DFT results

monoclinic K2CoMnS4 (space group C2, #5) | r2SCAN | magnetic moment: 0.00 μB/atom